DFT results

According to r2SCAN meta-GGA, Ac3Pt8In (space group #160) has a magnetic moment of 0.0 μB/atom.
According to r2SCAN meta-GGA, La3Au3Bi4 (space group #220) has a volume of 28 Å³/atom.
At the r2SCAN+rVV10 level, Hg4CdGa2Te8 (space group I-4m2) shows a density of 6.94 g/cm³, an energy above competing phases of 8 meV/atom and a cohesive energy of 2.31 eV/atom.
According to r2SCAN meta-GGA, a Ca2CoSi2O7(102) slab (space group #113) has a surface energy of 1.1 J/m2.
According to r2SCAN meta-GGA, a dilute Sn solute in Co2N (space group Pnnm) has a heat of solution of Sn on Co's site of 2.76 eV, a heat of solution of Sn on Co's site at saturation of 2.76 eV and a change of volume by one atom of Sn on Co's site of 11.7 Å³.
At the r2SCAN meta-GGA level, NbFe3Ni12 (space group P4/mmm) (remark: the magnetic order is undecided) shows a largest atomic moment of 3.26 μB, a magnetisation of 0.00 T, a size of the spin polarisation at Fermi level of 0.00 % and a lead of parallel spins over the best other order of -1 meV per magnetic atom.
At the r2SCAN meta-GGA level, Ba3CoN3 (space group #176) shows a shear modulus of 19 GPa and a Young's modulus of 48 GPa.
At the vdW-DF3-opt2 level, monoclinic NbTe2 (space group #12) shows a formation energy of -0.5 eV/atom.
At the r2SCAN meta-GGA level, Al2MoO6 (space group #136) shows a bulk modulus of 234 GPa.
At the r2SCAN meta-GGA level, a Li2CaAg(101) slab (space group #52) shows a surface energy of 0.6 J/m2.
According to r2SCAN+rVV10, In2BiTe (space group #166) has a density of 7.87 g/cm³, an energy above competing phases of 49 meV/atom, a cohesive energy of 2.76 eV/atom and a states at Fermi level of 0.36 per eV per atom.
According to r2SCAN+rVV10, CsZnScS3 (space group Cmcm) has a density of 3.82 g/cm³, an energy above competing phases of -18 meV/atom and a cohesive energy of 4.35 eV/atom.
At the r2SCAN+rVV10 level, HfMoSb4 (space group #8) shows a density of 9.24 g/cm³, an energy above competing phases of -5 meV/atom, a cohesive energy of 4.24 eV/atom and a states at Fermi level of 0.08 per eV per atom.
At the r2SCAN+rVV10 level, BiSbTe3 (space group P2/m) shows a volume of 34 Å³/atom.
According to r2SCAN meta-GGA, Sc3MgIn4 (space group #139) has a shear modulus of 43 GPa and a Young's modulus of 107 GPa.
According to r2SCAN+rVV10, a Sc5Ge2(11-1) slab (space group #15) has a surface energy of 1.5 J/m2.